Simulation summary

According to r2SCAN molecular dynamics, the Ga primary knock-on atom (PKA) in InGaAs<sub>2</sub> (ZB with CuAu ordering, 4 As nearest neighbours, 144-atom cell, 0 K, PKA direction [-0.61 -1 0.69], 12° off the nearest-neighbour bond, straight-line miss distance 0.5 Å at the As atom 2.4 Å ahead, single run at 15.7 eV) has an excess potential energy over the defect-free crystal at t = 58.98 fs of 6.63 eV, an excess potential energy over the defect-free crystal at t = 87.72 fs of 9.05 eV, an excess potential energy over the defect-free crystal at t = 132.87 fs of 11.01 eV, an excess potential energy over the defect-free crystal at t = 192.89 fs of 12.78 eV, an excess potential energy over the defect-free crystal at t = 290.39 fs of 10.81 eV and an excess potential energy over the defect-free crystal at t = 440.39 fs of 9.56 eV.
At the HSE06 on r2SCAN geometries level, the Te primary knock-on atom (PKA) in Sb<sub>2</sub>Te<sub>3</sub> (tetradymite structure, site with 6 Sb neighbours, 140 atoms, T = 0 K, r2SCAN+rVV10 lattice, knock-on along [0.61 -1 0.39 -0.08] at 37° to the closest bond direction, path passing 1.6 Å from the Te atom 4.0 Å ahead, one run, E<sub>PKA</sub> = 20.6 eV) (remark: not checked against measurements) shows a maximum potential energy along the trajectory relative to the perfect crystal of 14.25 eV.
At the r2SCAN level, a recoiling B atom in BN (hexagonal BN structure, bonded to 3 N, 192-atom cell at 0 K, at r2SCAN+rVV10's lattice, kicked about 3° off [-1010], 3° from pointing at a bonded neighbour, on a line that passes 0.1 Å from the N atom 1.4 Å ahead, one trajectory after a recoil of 39.1 eV) (remark: not checked against measurements) shows a maximum potential energy along the trajectory relative to the perfect crystal of 29.34 eV.
At the r2SCAN molecular dynamics level, the N primary knock-on atom (PKA) in Si<sub>2</sub>N<sub>2</sub>O (sinoite-type, a > b > c, coordinated by 3 Si, 200-atom cell, T = 0 K, initial velocity along [0.71 -0.33 1], 32° from a bond vector toward a neighbor, aimed to miss the Si atom 1.4 Å ahead by 0.9 Å, one run at a recoil energy of 29.7 eV) shows an excess potential energy over the defect-free crystal at t = 2.78 fs of 6.62 eV, an excess potential energy over the defect-free crystal at t = 3.93 fs of 11.40 eV, an excess potential energy over the defect-free crystal at t = 5.16 fs of 12.73 eV, an excess potential energy over the defect-free crystal at t = 8.13 fs of 9.32 eV, an excess potential energy over the defect-free crystal at t = 12.14 fs of 12.56 eV and an excess potential energy over the defect-free crystal at t = 17.37 fs of 14.81 eV.